Simulation summary

Compound & Space group & lab value & Theory & Result \\
\hline
Ca$_{2}$Ru$_{2}$Al & Immm & - & r2SCAN & ρ 4.93 g cm⁻³; energy above the lowest-energy combination of other phases 89 meV/atom; atomisation energy per atom 4.27 eV atom⁻¹; D(E$_{F}$) 0.44 per eV per atom \\
LaNCl & C2/m & - & r2SCAN+rVV10 & ρ 5.18 g cm⁻³; atomisation energy per atom 5.43 eV atom⁻¹ \\
YbMgNi$_{4}$ & F$\bar{4}$3m & - & r2SCAN+rVV10 & ρ 8.82 g cm⁻³; energy above the lowest-energy combination of other phases -24 meV/atom; atomisation energy per atom 4.21 eV atom⁻¹; D(E$_{F}$) 1.14 per eV per atom \\
Sr$_{3}$Y$_{2}$Pd$_{5}$ & P4/mmm & - & r2SCAN & ρ 6.77 g cm⁻³; energy above the lowest-energy combination of other phases 47 meV/atom; atomisation energy per atom 4.10 eV atom⁻¹; D(E$_{F}$) 0.45 per eV per atom \\
Cs2YbI2F2 & I4/mmm & - & r2SCAN+rVV10 & ρ 5.58 g cm⁻³; energy above the lowest-energy combination of other phases 184 meV/atom; atomisation energy per atom 3.80 eV atom⁻¹ \\
Th$_{2}$PaO$_{5}$Te & P4/nmm & - & r2SCAN+rVV10 & ρ 9.78 g cm⁻³; atomisation energy per atom 7.71 eV atom⁻¹; D(E$_{F}$) 0.177 per eV per atom \\
Ba$_{2}$Pt$_{2}$Ag & Cmce & - & r2SCAN & ρ 9.75 g cm⁻³; atomisation energy per atom 4.34 eV atom⁻¹; D(E$_{F}$) 0.517 per eV per atom \\
Mg4Ga3B6 & R-3m & - & r2SCAN & ρ 3.92 g cm⁻³; energy above the lowest-energy combination of other phases 43 meV/atom; atomisation energy per atom 4.16 eV atom⁻¹; D(E$_{F}$) 0.23 per eV per atom \\
Rh$_{3}$TiTe$_{6}$ & C2/m & - & r2SCAN+rVV10 & ρ 7.88 g cm⁻³; energy above the lowest-energy combination of other phases 29 meV/atom; atomisation energy per atom 4.29 eV atom⁻¹; D(E$_{F}$) 0.35 per eV per atom \\
Ta$_{3}$Be$_{2}$ & P4/mbm & density = 13.27 g/cm³ (X-ray density) & r2SCAN & ρ 13.24 g cm⁻³; energy above the lowest-energy combination of other phases -4 meV/atom; atomisation energy per atom 6.50 eV atom⁻¹; D(E$_{F}$) 0.69 per eV per atom \\
NiS$_{2}$ (nickel disulfide) & P$\bar{3}$m1 & NiS2 (vaesite, Pa-3): density = 4.45 g/cm³ (calculated from X-ray cell) & r2SCAN & ρ 3.75 g cm⁻³; atomisation energy per atom 3.84 eV atom⁻¹ \\
Zr3W2Ga3B & P63/mcm & - & r2SCAN & ρ 9.78 g cm⁻³; atomisation energy per atom 5.82 eV atom⁻¹; D(E$_{F}$) 0.415 per eV per atom \\
ZrIn$_{3}$ & I4/mmm & - & r2SCAN+rVV10 & ρ 8.20 g cm⁻³; energy above the lowest-energy combination of other phases -31 meV/atom; atomisation energy per atom 3.84 eV atom⁻¹; D(E$_{F}$) 0.32 per eV per atom \\
Ca$_{4}$PtO$_{6}$ & C2/m & - & r2SCAN & ρ 4.98 g cm⁻³; atomisation energy per atom 5.32 eV atom⁻¹ \\
Na$_{2}$MgCl$_{4}$ & Pbam & - & r2SCAN+rVV10 & ρ 2.32 g cm⁻³; energy above the lowest-energy combination of other phases 5 meV/atom; atomisation energy per atom 3.51 eV atom⁻¹ \\
AgCu$_{2}$I$_{3}$ & Imm2 & - & r2SCAN+rVV10 & ρ 5.86 g cm⁻³; energy above the lowest-energy combination of other phases 29 meV/atom; atomisation energy per atom 2.82 eV atom⁻¹ \\
YWN$_{3}$ & Cc & - & r2SCAN & ρ 8.52 g cm⁻³; atomisation energy per atom 6.47 eV atom⁻¹ \\
NaTaN$_{2}$ & R$\bar{3}$m & - & r2SCAN & ρ 8.10 g cm⁻³; atomisation energy per atom 5.77 eV atom⁻¹ \\
ErNiSi$_{3}$ & Cmmm & - & r2SCAN & ρ 6.47 g cm⁻³; energy above the lowest-energy combination of other phases -16 meV/atom; D(E$_{F}$) 0.22 per eV per atom \\
ZnTaAsO6 & P312 & - & r2SCAN & ρ 7.10 g cm⁻³; energy above the lowest-energy combination of other phases 131 meV/atom; atomisation energy per atom 5.25 eV atom⁻¹ \\
K2NiF4-type cesium tetrachlorocadmate & - & - & r2SCAN+rVV10 & ρ 3.74 g cm⁻³; energy above the lowest-energy combination of other phases -2 meV/atom; atomisation energy per atom 3.17 eV atom⁻¹ \\
HfSnO4 & Cmmm & - & r2SCAN+rVV10 & ρ 8.15 g cm⁻³; energy above the lowest-energy combination of other phases 33 meV/atom; atomisation energy per atom 6.47 eV atom⁻¹ \\
Co$_{2}$Ni$_{3}$RuP$_{3}$ & Amm2 & - & r2SCAN & ρ 8.05 g cm⁻³; atomisation energy per atom 4.91 eV atom⁻¹; D(E$_{F}$) 0.537 per eV per atom \\
UWO6 & R-3 & - & r2SCAN & ρ 7.24 g cm⁻³; atomisation energy per atom 6.53 eV atom⁻¹ \\
CaSiN$_{2}$ (calcium silicon nitride) & Pbca & - & r2SCAN+rVV10 & ρ 3.35 g cm⁻³; atomisation energy per atom 5.65 eV atom⁻¹ \\
ThCr2Si2-type BaRh$_{2}$As$_{2}$ & I4/mmm & - & r2SCAN & ρ 7.66 g cm⁻³; energy above the lowest-energy combination of other phases -100 meV/atom; atomisation energy per atom 4.66 eV atom⁻¹; D(E$_{F}$) 0.65 per eV per atom \\
WS3Cl & P-1 & - & r2SCAN+D4 & ρ 5.01 g cm⁻³; energy above the lowest-energy combination of other phases 165 meV/atom \\
SmPdAu2 & I4/mmm & - & r2SCAN & ρ 13.89 g cm⁻³; D(E$_{F}$) 0.421 per eV per atom \\
Tc3As7 & Im-3m & - & r2SCAN & ρ 8.07 g cm⁻³; energy above the lowest-energy combination of other phases 24 meV/atom; atomisation energy per atom 4.12 eV atom⁻¹; D(E$_{F}$) 0.46 per eV per atom \\
ZnIr$_{2}$B & P6$_{3}$/mmc, no. 194 & - & r2SCAN & ρ 15.58 g cm⁻³; energy above the lowest-energy combination of other phases 29 meV/atom; atomisation energy per atom 5.76 eV atom⁻¹; D(E$_{F}$) 0.35 per eV per atom \\
Li$_{2}$SrO$_{2}$ & P$\bar{3}$m1 & - & r2SCAN & ρ 3.71 g cm⁻³; energy above the lowest-energy combination of other phases 71 meV/atom; atomisation energy per atom 4.43 eV atom⁻¹ \\
Mg3NF3 & Pm-3m & density = 3.18 g/cm³ (cubic, X-ray density, powder X-ray diffraction) & r2SCAN+rVV10 & ρ 3.24 g cm⁻³; energy above the lowest-energy combination of other phases -16 meV/atom; atomisation energy per atom 4.70 eV atom⁻¹ \\